Task: estimate the GGA-PBEsol result for C2NbV2 (space group No. 166).
Answer: C33 434.4 GPa, C44 102.2 GPa, direction-averaged Drude plasma frequency 4.599 eV, in-plane Drude plasma frequency 4.532 eV, intraband plasma energy for polarisation parallel to the c axis 4.731 eV and mean ρ0 × λ over crystal directions 10.18 10⁻¹⁶ Ω m²

Task: estimate the HSE06 hybrid DFT result for CaMoSe4 (space group I41/a) (on the lattice of SrMoSe4).
Answer: calculated energy gap 0.82 eV

Task: estimate the TASK result for Heusler AlCo2Ti (space group No. 225) (+3.6% isotropic strain within the (001) plane) (remark: doubtful).
Answer: magnetic moment 0.25 μ_B/atom
Experimentally, unstrained AlCo2Ti (L2_1 Heusler, Fm-3m) has a saturation moment per atom of 0.185 μB.

Q: What does PET-OMat-S (machine-learned potential) give for Pd2Tl3 (space group No. 164) (-1.6% isotropic strain within the (10-10) plane)?
A: The volume per atom is 22.9 Å³/atom.

Q: What does GGA-PBEsol give for BaF4Ge (space group No. 123)?
A: The volume per atom is 16.2 Å³/atom.

Q: What does r2SCAN meta-GGA give for Y4FeRuNi2 (space group I4/mmm) (-2.25% biaxial strain in the (110) plane) (remark: without LO-TO splitting)?
A: The maximum zone-center phonon frequency (no LO-TO splitting) is 230 1/cm.

Task: estimate the LAK result for Ir2Pd3 (space group No. 12).
Answer: calculated energy gap 0.00 eV

Task: estimate the PET-OMAD-S (machine-learned potential) result for ordered Ba0.5Ca0.5ZnSi (space group No. 164) (keeping the BaCaZn2Ge2 lattice).
Answer: lowest q = 0 optical phonon frequency ν_opt (minus sign if imaginary) 81.83 1/cm

Task: estimate the r2SCAN meta-GGA result for OZn (space group No. 108) (-1.5% isotropic strain within the (110) plane).
Answer: (110) out-of-plane strain 1.252 %

Task: estimate the optB86b-vdW result for As6Cu2GePb3 (space group No. 1) (remark: doubtful: it includes the strain energy of another functional's geometry).
Answer: heat of formation 0.12 eV atom⁻¹

Q: What does vdW-DF-C09 give for Al4Ga3La2Zn (space group No. 115)?
A: The heat of formation is -0.46 eV atom⁻¹.

Task: estimate the SCAN+rVV10 result for NaS2Tl (space group No. 187).
Answer: volume per atom 25.7 Å³/atom

Task: estimate the HSE06 hybrid DFT result for AuGa2Zr (space group No. 123) (1.5 GPa).
Answer: calculated energy gap 0.00 eV

Task: estimate the DFT-LDA result for PdS3Sn (space group No. 12).
Answer: calculated energy gap 0.79 eV

Q: What does HSE06 hybrid DFT give for ordered Ba0.5Sr0.5Au2AgZn2 (space group No. 12) (6 GPa)?
A: The mean density of states in a window of roughly ±0.4 eV centred on EF is 0.288 states/eV per atom.

Q: What does HSE06 hybrid DFT give for CGe4Si5 (space group No. 160)?
A: The volume per atom is 19.1 Å³/atom.